DFT results

SrRhGa2 (space group R-3m, #166) was studied in r2SCAN meta-GGA, where its resistivity times mean free path along worst axis equals 81.6 ×10⁻¹⁶ Ω m².
ordered Hf0.5Ti0.5Rh (space group Cmcm, #63) was studied in r2SCAN meta-GGA, where its resistivity times mean free path along worst axis equals 12.9 ×10⁻¹⁶ Ω m².
TiPd4Zn3 (space group I4/mmm, #139) was studied in r2SCAN meta-GGA, where its resistivity times mean free path along worst axis equals 45.7 ×10⁻¹⁶ Ω m².
Within r2SCAN meta-GGA, Y2IrZn (space group P21/m, #11) is found to have a resistivity times mean free path along worst axis of 28.5 ×10⁻¹⁶ Ω m².
Within r2SCAN meta-GGA, CuAg2Au (space group P4/nmm) is found to have a resistivity times mean free path along worst axis of 11.7 ×10⁻¹⁶ Ω m².
Within r2SCAN meta-GGA, Zr2AlGe (space group P21/m) is found to have a resistivity times mean free path along worst axis of 36.1 ×10⁻¹⁶ Ω m².
Within r2SCAN meta-GGA, SrLa2Ru (space group P-3m1) is found to have a resistivity times mean free path along worst axis of 36.7 ×10⁻¹⁶ Ω m² and a spin polarisation of current of 22 %.
Within r2SCAN meta-GGA, Ag2Zn (space group C2/c, #15) is found to have a resistivity times mean free path along worst axis of 11.0 ×10⁻¹⁶ Ω m².
V2RhAu (space group P4/mmm, #123) was studied in r2SCAN meta-GGA, where its resistivity times mean free path along worst axis equals 10.5 ×10⁻¹⁶ Ω m².
Within r2SCAN meta-GGA, Y2Pd5Cu (space group Pbam, #55) is found to have a resistivity times mean free path along worst axis of 24.9 ×10⁻¹⁶ Ω m².
Within r2SCAN meta-GGA, Na4PaPu3S8 (space group R-3m) is found to have a resistivity times mean free path along worst axis of 355 ×10⁻¹⁶ Ω m² and a spin polarisation of current of 100 %.
AgTe (space group C2/m, #12) was studied in r2SCAN+rVV10, where its resistivity times mean free path along worst axis equals 64.9 ×10⁻¹⁶ Ω m².
Within r2SCAN+rVV10, BaGaBi (space group P63mc, #186) is found to have a resistivity times mean free path along worst axis of 281 ×10⁻¹⁶ Ω m².
V5Mo (space group C2/m, #12) was studied in r2SCAN meta-GGA, where its resistivity times mean free path along worst axis equals 10.8 ×10⁻¹⁶ Ω m².
Within r2SCAN meta-GGA, Co2Ni2Pt5 (space group C2/m, #12) is found to have a resistivity times mean free path along worst axis of 11.2 ×10⁻¹⁶ Ω m² and a spin polarisation of current of 35 %.
Within r2SCAN meta-GGA, Sr2Au4SnGe3 (space group P-4m2) is found to have a resistivity times mean free path along worst axis of 22.1 ×10⁻¹⁶ Ω m².
TiCoB (space group Pnma) was studied in r2SCAN meta-GGA, where its resistivity times mean free path along worst axis equals 17.6 ×10⁻¹⁶ Ω m².
V2Ru3Pd3 (space group Pmmm, #47) was studied in r2SCAN meta-GGA, where its resistivity times mean free path along worst axis equals 15.9 ×10⁻¹⁶ Ω m².
Zr3Ti3Ga2Si (space group P-62m, #189) was studied in r2SCAN meta-GGA, where its resistivity times mean free path along worst axis equals 29.2 ×10⁻¹⁶ Ω m².
Within r2SCAN meta-GGA, Ta4Nb2Si3C3 (space group C2/c, #15) is found to have a resistivity times mean free path along worst axis of 19.3 ×10⁻¹⁶ Ω m².
Ti8Sb (space group I4/mmm, #139) was studied in r2SCAN meta-GGA, where its resistivity times mean free path along worst axis equals 16.5 ×10⁻¹⁶ Ω m².
Ti4CSb (space group C2/c, #15) was studied in r2SCAN meta-GGA, where its resistivity times mean free path along worst axis equals 31.4 ×10⁻¹⁶ Ω m².
HfCu3 (space group Pmmn, #59) was studied in r2SCAN meta-GGA, where its resistivity times mean free path along worst axis equals 16.3 ×10⁻¹⁶ Ω m².
ordered Sr4As2.5P0.5 (space group I-4, #82) was studied in r2SCAN+rVV10, where its resistivity times mean free path along worst axis equals 35.8 ×10⁻¹⁶ Ω m².
Ni7Rh2Cu (space group P-1, #2) was studied in r2SCAN meta-GGA, where its resistivity times mean free path along worst axis equals 13.3 ×10⁻¹⁶ Ω m² and its spin polarisation of current equals 49 %.
YAg6Sn6 (space group Immm, #71) was studied in r2SCAN meta-GGA, where its resistivity times mean free path along worst axis equals 28.5 ×10⁻¹⁶ Ω m².
Within r2SCAN meta-GGA, Mg8AuSn2 (space group Immm, #71) is found to have a resistivity times mean free path along worst axis of 27.0 ×10⁻¹⁶ Ω m².
Within r2SCAN+rVV10, La4SnP2 (space group I-42d, #122) is found to have a resistivity times mean free path along worst axis of 39.9 ×10⁻¹⁶ Ω m² and a spin polarisation of current of -13 %.
Within r2SCAN meta-GGA, BaLaAl2Ge (space group Cmcm, #63) is found to have a resistivity times mean free path along worst axis of 662 ×10⁻¹⁶ Ω m².
Within r2SCAN meta-GGA, Eu2AuGe3 (space group Fmmm, #69) is found to have a resistivity times mean free path along worst axis of 71.5 ×10⁻¹⁶ Ω m² and a spin polarisation of current of 21 %.
Within r2SCAN meta-GGA, Y2AgIn2 (space group C2/m, #12) is found to have a resistivity times mean free path along worst axis of 41.6 ×10⁻¹⁶ Ω m².
Within r2SCAN meta-GGA, ordered Zr0.5Ti0.5Sb0.5P0.5 (space group P-3m1, #164) is found to have a resistivity times mean free path along worst axis of 47.6 ×10⁻¹⁶ Ω m².